Simulation summary

PtZnIn (F-43m), (110) surface, 4.3 Å film
functional: r2SCAN+SOC
DOS within ~0.2 eV of EF: 0.337 states/eV per atom

HfPo (P63/mmc, no. 194), (10-10) face, 9.6 Å thick film
functional: PBEsol
DOS within ~0.2 eV of EF: 0.660 states/eV per atom

ReS4Zr (C2/m, no. 12), free-standing 2D crystal, thickness of 2 layers
functional: rVV10
DOS within ~0.2 eV of EF: 0.393 states/eV per atom

Cu5Rh (P4/mmm, no. 123), (101) face, 10.0 Å thick film
functional: PBEsol
DOS within ~0.2 eV of EF: 0.636 states/eV per atom

Ag5Au4 (I4/mmm, no. 139), (100) face, 8.6 Å thick film
functional: mBEEF
DOS within ~0.2 eV of EF: 0.291 states/eV per atom

Sb2SeY3 (P-3m1, no. 164), (11-20) face, 8.5 Å thick film
functional: N12
DOS within ~0.2 eV of EF: 0.456 states/eV per atom

Ag2Ca3Ge4 (C2/m, no. 12)
functional: r²SCAN
DOS within ~0.2 eV of EF: 0.376 states/eV per atom

C2HfNTi2 (P3m1, no. 156), (11-20) face, 6.2 Å thick film
functional: HSE06
DOS within ~0.2 eV of EF: 0.398 states/eV per atom

Mg3Ru2PtSn3 (P-62m)
functional: HSE03
remark: doubtful
DOS within ~0.2 eV of EF: 0.421 states/eV per atom

Al3Pt2Rh, (110) surface slab, thickness of about 8 Å, with substitution of the outermost Al by Ti
functional: HSE06
DOS within ~0.2 eV of EF: 0.271 states/eV per atom

indium (In) (P63/m, no. 176), (11-20) face, 8.8 Å thick film
functional: PBEsol
remark: doubtful
DOS within ~0.2 eV of EF: 0.434 states/eV per atom

NiGe (P4/nmm)
functional: HSE06
DOS within ~0.2 eV of EF: 0.238 states/eV per atom
mean magnitude of the group velocity on the Fermi surface: 7.962 10⁵ m/s